First-principles data

Within HSE06, PtS in P42/mmc (+2.25% shear strain between [001] and [100]) is found to have a theoretical smallest direct gap of 1.765 eV. Experimentally, PtS (tetragonal, B17, P42/mmc) has a band gap of 0.64 eV (polycrystal, thermal gap, p-type). Within GW (G0W0@PBEsol), Al2As2GaSb in I-4m2 (+0.75% strain applied along the [100] axis) is found to have a theoretical smallest direct gap of 1.693 eV. BeHgSn2As4 in I-42m was studied in HSE06, where its theoretical smallest direct gap equals 0.443 eV. Within HSE06, CaAg2Te2 in P-3m1 is found to have a theoretical smallest direct gap of 1.792 eV and a hole mass (harmonic mean over directions) of 0.277 m_e.